Task: estimate the r2SCAN ΔSCF on r2SCAN+rVV10 geometries result for a surface Ti atom (bonded to H and 7 Si, and to C and Al of the adsorbate; 0.1 Å above the adsorbate-free surface's top heavy atom) beside intact adsorbed AlMe2(OiPr) on bare C54-TiSi2(001) (coverage 0.64 per nm²) (remark: its lab check passed, but had no case like this; the thin slab distorts; the surface is metastable, as it has a lower form; a bond of the surface opens).
Answer: Ti 2p3/2 core-level shift with respect to the substrate line 0.55 eV, Ti 2p3/2 XPS shift due to initial-state effects, measured from the substrate's own peak 0.87 eV and final-state contribution to the Ti 2p3/2 core-level shift relative to the substrate peak -0.32 eV

Task: estimate the r2SCAN ΔSCF on r2SCAN+rVV10 geometries result for a surface Ti atom (bonded to 5 N, and to N of the adsorbate; 0.2 Å above the adsorbate-free surface's top heavy atom) beside the adsorbed product of the step SiMe3(NMe2) → SiMe3* + NMe2* on bare TiN (100) substrate (coverage 0.86 per nm²) (remark: its lab check passed, but had no case like this; the product may have lower forms).
Answer: Ti 2p3/2 core-level shift with respect to the substrate line 0.46 eV, Ti 2p3/2 XPS shift due to initial-state effects, measured from the substrate's own peak 0.43 eV and final-state contribution to the Ti 2p3/2 core-level shift relative to the substrate peak 0.03 eV